Simulation summary

α-Al2O3 [R-3c], Mg on Al's site next to interstitial H, charge -1, spin 1/2, about C3 symmetry, nucleus: Al with 6 O at 1.86 to 1.98 Å, 2.77 Å from the atom with the most spin, mean of 3 alike | PBEsol on HSE06 geometries (remark: this charge is never the stable one; the isotropic part lacks core polarization) | isotropic ²⁷Al HFCC: -2.81 MHz | axial part b of the aluminum-27 hyperfine interaction (A∥ = A_iso + 2b): 0.68 MHz
gaseous SiBr3, name: tribromosilyl radical | ωB97X-D3(BJ) | ω_1 (harmonic, 6 modes in ascending order): 102 cm⁻¹ | ω_2 (harmonic, 6 modes in ascending order): 102 cm⁻¹ | ω_3 (harmonic, 6 modes in ascending order): 161 cm⁻¹ | ω_4 (harmonic, 6 modes in ascending order): 359 cm⁻¹ | ω_5 (harmonic, 6 modes in ascending order): 490 cm⁻¹ | ω_6 (harmonic, 6 modes in ascending order): 490 cm⁻¹
amorphous In-Ga-Zn-O (In:Ga:Zn = 5:1:3), In atom (bonded to 6 O; to 5 O without the defect; 3.45 Å from the defect) at interstitial H (charge -1; as H on metal; nearest metals In at 1.9 Å, In at 2.1 Å, Ga at 2.2 Å, Zn at 3.0 Å and Zn at 3.1 Å) | HSE06 on r2SCAN geometries (remark: such values missed their lab check, which had only other elements; a learned potential made the glass; usually not the lowest form at this charge) | quadrupole coupling constant C_Q of ¹¹⁵In: 373 MHz
4H-silicon carbide, V_C–Ge_Si complex, 4H polytype, charge -1, spin 1/2, on the hexagonal site of C and the hexagonal site of Si, about C1 symmetry, nucleus: C with 4 Si at 1.88 to 1.91 Å, 1.91 Å from the atom with the most spin | DFT-HSE06 | A_iso(¹³C): 47.1 MHz | anisotropic ¹³C HFC A_aniso (A∥ = A_iso + 2A_aniso): 4.79 MHz | spin-up minus spin-down electron count in the atom's Voronoi cell: 0.060 electrons | s-orbital spin population in the atom's PAW sphere: 0.007 electrons | p contribution to the site's PAW-sphere spin magnetisation: 0.024 electrons
(100)-cut slab of alpha-PbO2-type SnO2 (Pbcn) with 6 cationic layers and vacuum on both sides, indexed with a = 4.7 Å, b = 5.7 Å, c = 5.2 Å, coverage of 2 HF per 30 Å² on each surface | one-shot HSE06 on r2SCAN+rVV10 orbitals and geometries (remark: not checked against measurements; sensitive to the arrangement of H) | ionization potential change ΔI compared with the bare slab (bulk valence band top to vacuum level, both faces averaged): -0.29 eV
the gas-phase abstraction Ir(MeCp)(chd) + Cl → Ir(cyclo[C(CH2)CHCHCHCH])(chd) + HCl, chd: 1,3-cyclohexadiene | ωB97M-V//ωB97X-D3(BJ) (remark: this method missed its lab check on transition metals' reaction enthalpies) | enthalpy change from reactants to products at 298 K: -42.0 kJ mol⁻¹ | Gibbs free energy of reaction at 100 °C and 1 bar: -50.6 kJ mol⁻¹ | Gibbs free energy of reaction at 200 °C and 1 bar: -53.2 kJ mol⁻¹ | Gibbs free energy of reaction at 300 °C and 1 bar: -55.8 kJ mol⁻¹ | Gibbs free energy of reaction at 400 °C and 1 bar: -58.4 kJ mol⁻¹
amorphous In-Ga-Zn-O (In:Ga:Zn = 2:1:1), O atom (bonded to 3 In and 1 Ga; 2.64 Å from the defect) at an O vacancy holding one H (charge -1; as H on metal; the missing O was bonded to 1 In and 2 Ga; nearest metals Ga at 1.8 Å, In at 2.1 Å, Ga at 2.7 Å, In at 3.2 Å and Zn at 3.3 Å) | HSE06 on r2SCAN geometries (remark: such values missed their lab check; a learned potential made the glass; it may ionize in a larger cell; metals trap two of the electrons, and in HSE06 such forms are almost never as stable as charge +1; includes a lasting rearrangement of the glass) | ¹⁷O quadrupole coupling constant (C_Q): -2.23 MHz
sublimation Ga2(C2H6NO)2(Me)4(s) → Ga2(C2H6NO)2(Me)4(g) (C2H6NO has SMILES CN(C)[O-]), crystal of discrete molecules packed in P21/c, 2 f.u. in the primitive cell | rev-vdW-DF2 (remark: this method missed its lab check on differences between like compounds) | ΔZPVE (solid → vapor): -4.2 kJ mol⁻¹
He + Y system (two neutral atoms in free space), lowest electronic state found, interaction energy divided by the bare nuclear Coulomb repulsion | scalar-relativistic r2SCAN (remark: not checked against measurements) | screening function at r = 3.5 Å: 0.000145
the reaction SiHCl3* → SiHCl2* + Cl* on Ir(111) | harmonic transition-state theory on RPBE//rev-vdW-DF2 (remark: it probably has a faster way to split; the saddle is mainly another motion than the bond's breaking; the reactant is unbound in this method, so this means little) | log10 of the forward rate constant in s⁻¹ at 200 °C: 1.6 | log10 of the forward rate constant in s⁻¹ at 300 °C: 3.4 | log10 of the forward rate constant in s⁻¹ at 400 °C: 4.7
Al in place of one Mo atom 0.6 Å below the Si-terminated Mo3Si(110) surface | BEEF-vdW on rescaled rev-vdW-DF2 geometries (remark: the same calculation in rev-vdW-DF2 missed its lab check on pure metals) | formation energy of substitutional Al on the Mo site (referenced to the elemental solids): 0.25 eV | ΔE_seg (this site minus the equivalent site at 4.1 Å depth): -0.46 eV
CH3CH2CH2CH3 adsorbed on the Ni (111) facet | detailed balance with unit sticking on r2SCAN+rVV10//rev-vdW-DF2 (remark: the same calculation in rev-vdW-DF2 missed its lab check on binding energies) | log10 k_des(200 °C) in s⁻¹: 9.7 | log10 k_des(300 °C) in s⁻¹: 10.6 | log10 k_des(400 °C) in s⁻¹: 11.3